Calculated properties

DFT (r2SCAN) gives Y2PdGe [P21/m] a formation energy per atom of -1.00 eV per atom.